## monoclinic GaTe (C2/m), interstitial Li
the study of a defect (r2SCAN+rVV10, against HSE06's band edges) results
E_form (mid-gap Fermi level, growth conditions favoring the defect): 0.77 eV
midgap interstitial formation energy E_form relative to the elemental phase: -0.58 eV

## Cu₃POSe₃ (Cm, monoclinic), tin substitutional on phosphorus (Sn_P)
the study of a defect (r2SCAN, against HSE06's band edges) results
E_form (mid-gap Fermi level, growth conditions favoring the defect): 1.91 eV
defect formation energy at mid-gap on the lowest-energy site under the most favorable growth conditions: 1.91 eV

## Lu₂Ge₂O₇ (C2/m, monoclinic), vacancy on the oxygen sublattice (V_O)
the study of a defect (r2SCAN, against HSE06's band edges) results
E_form (mid-gap Fermi level, growth conditions favoring the defect): 0.37 eV

## BiAl₂P (I4̄2d, tetragonal), tin substitutional on phosphorus (Sn_P)
the study of a defect (r2SCAN+rVV10, against HSE06's band edges) results
E_form (mid-gap Fermi level, growth conditions favoring the defect): 1.11 eV

## rutile SnO2 (P42/mnm), interstitial F
the study of a defect (r2SCAN, against HSE06's band edges) results
E_form (mid-gap Fermi level, growth conditions favoring the defect): 3.07 eV
midgap interstitial formation energy E_form relative to the elemental phase: 0.65 eV

## HgAg₂SiSeS₃ (Cm, monoclinic), arsenic substitutional on sulfur (As_S)
the study of a defect (r2SCAN, against HSE06's band edges) results
E_form (mid-gap Fermi level, growth conditions favoring the defect): 0.93 eV
defect formation energy at mid-gap on the lowest-energy site under the most favorable growth conditions: 0.93 eV

## zincblende GaN (F4̄3m, cubic), sodium interstitial (Naᵢ)
the study of a defect (r2SCAN, against HSE06's band edges) results
E_form (mid-gap Fermi level, growth conditions favoring the defect): 3.88 eV
midgap interstitial formation energy E_form relative to the elemental phase: 3.71 eV

## AgAsS (Pnma), interstitial As
the study of a defect (r2SCAN, against HSE06's band edges) results
E_form (mid-gap Fermi level, growth conditions favoring the defect): 1.66 eV
midgap interstitial formation energy E_form relative to the elemental phase: 1.66 eV

## PbFCl-type SrClF, hydrogen interstitial (Hᵢ)
the study of a defect (r2SCAN+rVV10, against HSE06's band edges) results
E_form (mid-gap Fermi level, growth conditions favoring the defect): 2.53 eV

## Sn₃GeO₈ (Immm, orthorhombic), arsenic interstitial (Asᵢ)
the study of a defect (r2SCAN, against HSE06's band edges) results
E_form (mid-gap Fermi level, growth conditions favoring the defect): 0.99 eV
midgap interstitial formation energy E_form relative to the elemental phase: 0.99 eV

## Mo₂MgO₇ (P2₁/c, monoclinic), sodium interstitial (Naᵢ)
the study of a defect (r2SCAN, against HSE06's band edges, with one trapped carrier's self-interaction removed) results
E_form (mid-gap Fermi level, growth conditions favoring the defect): 0.13 eV
interstitial incorporation energy of sodium from its elemental phase, with the Fermi level at the centre of the band gap: -3.11 eV

## Ti₃Ba₄O₁₀ (Fmm2, orthorhombic), sodium interstitial (Naᵢ)
the study of a defect (r2SCAN, against HSE06's band edges, with one trapped carrier's self-interaction removed) results
E_form (mid-gap Fermi level, growth conditions favoring the defect): 1.00 eV
midgap interstitial formation energy E_form relative to the elemental phase: 1.00 eV

## Al₂InAs₃ (Cc, monoclinic), sodium substitutional on indium (Na_In)
the study of a defect (r2SCAN+rVV10, against HSE06's band edges, with one trapped carrier's self-interaction removed) results
E_form (mid-gap Fermi level, growth conditions favoring the defect): 1.71 eV
defect formation energy at mid-gap on the lowest-energy site under the most favorable growth conditions: 1.71 eV

## IrY₃O₆ (R3̄, rhombohedral), cadmium interstitial (Cdᵢ)
the study of a defect (r2SCAN, against HSE06's band edges) results
E_form (mid-gap Fermi level, growth conditions favoring the defect): 3.06 eV
midgap interstitial formation energy E_form relative to the elemental phase: 2.04 eV

## InS (Pnnm), Pd on In's site
the study of a defect (r2SCAN, against HSE06's band edges) results
E_form (mid-gap Fermi level, growth conditions favoring the defect): 2.78 eV

## Hg₂Ge₂AsP₃ (C2, monoclinic), zinc interstitial (Znᵢ)
the study of a defect (r2SCAN, against HSE06's band edges) results
E_form (mid-gap Fermi level, growth conditions favoring the defect): 2.16 eV
midgap interstitial formation energy E_form relative to the elemental phase: 1.07 eV

## HgMg₂Te₃ (Cc, monoclinic), potassium interstitial (Kᵢ)
the study of a defect (r2SCAN+rVV10, against HSE06's band edges, with one trapped carrier's self-interaction removed) results
E_form (mid-gap Fermi level, growth conditions favoring the defect): 1.41 eV
midgap interstitial formation energy E_form relative to the elemental phase: -0.56 eV

## Cd2Si2As3P (C2), interstitial C
the study of a defect (r2SCAN, against HSE06's band edges) results
E_form (mid-gap Fermi level, growth conditions favoring the defect): 3.86 eV
midgap interstitial formation energy E_form relative to the elemental phase: 3.63 eV

## Sr₂BaO₃ (P3̄m1, trigonal), sulfur interstitial (Sᵢ)
the study of a defect (r2SCAN, against HSE06's band edges) results
E_form (mid-gap Fermi level, growth conditions favoring the defect): 3.80 eV
midgap interstitial formation energy E_form relative to the elemental phase: 2.00 eV

## alacranite (As₈S₉) (P2/c, monoclinic), sodium interstitial (Naᵢ)
the study of a defect (r2SCAN+rVV10, against HSE06's band edges) results
E_form (mid-gap Fermi level, growth conditions favoring the defect): 0.75 eV
midgap interstitial formation energy E_form relative to the elemental phase: -1.59 eV

## HgMgSeS (R3m, rhombohedral), oxygen substitutional on selenium (O_Se)
the study of a defect (r2SCAN+rVV10, against HSE06's band edges) results
E_form (mid-gap Fermi level, growth conditions favoring the defect): 1.84 eV

## 4H-SiC (P6₃mc, hexagonal), iridium substitutional on silicon (Ir_Si)
the study of a defect (r2SCAN, against HSE06's band edges) results
E_form (mid-gap Fermi level, growth conditions favoring the defect): 4.81 eV
defect formation energy at mid-gap on the lowest-energy site under the most favorable growth conditions: 4.81 eV

## zincblende InSb (F4̄3m, cubic), hydrogen interstitial (Hᵢ)
the study of a defect (r2SCAN, against HSE06's band edges) results
E_form (mid-gap Fermi level, growth conditions favoring the defect): 1.47 eV

## GaCdCuS₃ (Cm, monoclinic), silver substitutional on cadmium (Ag_Cd)
the study of a defect (r2SCAN, against HSE06's band edges) results
E_form (mid-gap Fermi level, growth conditions favoring the defect): -0.08 eV

## zincblende InAs (F4̄3m, cubic), phosphorus interstitial (Pᵢ)
the study of a defect (r2SCAN+rVV10, against HSE06's band edges) results
E_form (mid-gap Fermi level, growth conditions favoring the defect): 2.58 eV
midgap interstitial formation energy E_form relative to the elemental phase: 2.58 eV

## cinnabar (HgS), nitrogen interstitial (Nᵢ)
the study of a defect (r2SCAN+rVV10, against HSE06's band edges) results
E_form (mid-gap Fermi level, growth conditions favoring the defect): 3.82 eV
midgap interstitial formation energy E_form relative to the elemental phase: 2.79 eV

## La₂NHCl₂ (Ibam, orthorhombic), vacancy on the nitrogen sublattice (V_N)
the study of a defect (r2SCAN, against HSE06's band edges) results
E_form (mid-gap Fermi level, growth conditions favoring the defect): -1.25 eV

## Al₂CS (I4̄2d, tetragonal), copper substitutional on aluminum (Cu_Al)
the study of a defect (r2SCAN, against HSE06's band edges) results
E_form (mid-gap Fermi level, growth conditions favoring the defect): 3.60 eV

## orthorhombic WSnO₄, platinum interstitial (Ptᵢ)
the study of a defect (r2SCAN, against HSE06's band edges) results
E_form (mid-gap Fermi level, growth conditions favoring the defect): 3.51 eV
midgap interstitial formation energy E_form relative to the elemental phase: 2.20 eV

## TiSiO₄ (F4̄3m, cubic), boron substitutional on silicon (B_Si)
the study of a defect (r2SCAN, against HSE06's band edges, with one trapped carrier's self-interaction removed) results
E_form (mid-gap Fermi level, growth conditions favoring the defect): 0.84 eV

## Bi₂SrO₄ (C2/m, monoclinic), tin substitutional on bismuth (Sn_Bi)
the study of a defect (r2SCAN+rVV10, against HSE06's band edges) results
E_form (mid-gap Fermi level, growth conditions favoring the defect): 1.52 eV

## Ca4Bi2O (I4/mmm), interstitial N
the study of a defect (r2SCAN+rVV10, against HSE06's band edges) results
E_form (mid-gap Fermi level, growth conditions favoring the defect): 1.75 eV
midgap interstitial formation energy E_form relative to the elemental phase: 0.72 eV